Y2CI2 (R-3m) was studied in r2SCAN+D3(BJ), where its enthalpy of formation equals -1.39 eV per atom.

LaBiO2IBr (Imm2) was studied in SevenNet-l3i5+D3(BJ) (machine-learned potential), where its enthalpy of formation equals -2.15 eV per atom.

Within DFT-r2SCAN, AgCu2Zn3 (P4/mmm) is found to have an enthalpy of formation of -0.08 eV per atom.

Within DFT-r2SCAN, NiTaSi (No. 166) is found to have an enthalpy of formation of -0.19 eV per atom.

HfTi2Al2 (P4/mbm) was studied in DFT-PBEsol, where its enthalpy of formation equals -0.31 eV per atom.

TiMnPtAl (F-43m) was studied in MACE-MPA-0 (machine-learned potential), where its enthalpy of formation equals -0.69 eV per atom.

Within PET-OMat-S (machine-learned potential), La$_{12}$AsPS$_{10}$ (No. 12) is found to have an enthalpy of formation of -2.08 eV per atom.

NbTiCAs (No. 164) was studied in DFT-HSE06 (remark: doubtful: it includes the strain energy of another functional's geometry), where its enthalpy of formation equals -0.96 eV per atom.

Sn$_2$FeZr$_6$ (No. 189) was studied in DFT-PBEsol, where its enthalpy of formation equals -0.46 eV per atom.

Within PET-OMAD-S (machine-learned potential), NbTi$_5$HfN$_7$ (No. 44) is found to have an enthalpy of formation of -1.84 eV per atom.

Ba$_6$Se$_3$S$_2$ (No. 5) was studied in DFT-r2SCAN, where its enthalpy of formation equals -2.15 eV per atom.

Within DFT-HSE06, AgAu$_4$ (No. 12) (remark: doubtful: it includes the strain energy of another functional's geometry) is found to have an enthalpy of formation of -0.03 eV per atom.